Calculated properties

1. FrKAu2Cl6 (francium potassium gold chloride) in #119: HSEsol atomic volume 30 Å^3/atom
2. CsVOS2 in C2/m: PBE magnetization M 0.0 μ_B/atom
3. Ta2Mo2BP in #174: r2SCAN magnetization M 0.0 μ_B/atom
4. Cs2ZnSiO4 in #82: r2SCANh calculated minimum direct band gap 5.73 eV, mass density 5.18 g/cm^3, energy above the lowest-energy combination of other phases 14 meV atom⁻¹
5. KNi2O4 (potassium nickel oxide) in #166: r2SCAN+rVV10 mass density 4.25 g/cm^3, energy above the lowest-energy combination of other phases 5 meV atom⁻¹, E_coh 4.45 eV atom⁻¹, total density of states (TDOS) at E_F 0.18 per eV per atom
6. lead bismuth oxybromide in #123: r2SCAN+rVV10 calculated band gap 0.9 eV [lab value: PbBiO2Br (anti-ThCr2Si2 type): band gap = 2.47 eV]
7. KMn2P2 (potassium manganese phosphide) in #139: HSE06 mass density 3.25 g/cm^3
8. hexagonal plutonium sesquioxide: the free ion's multiplets μ_eff (free f ion, 300 K) 1.4 μ_B